Formula, Space group, System, Method, ⟨dNN⟩ [Å], Geometric slab thickness excluding atomic radii [Å], Smallest interatomic separation [Å]
GaO (gallium monoxide), Immm, "(010) facet, d_slab = 7.9 Å", HSE06 hybrid DFT, 1.921, 5.944, 1.895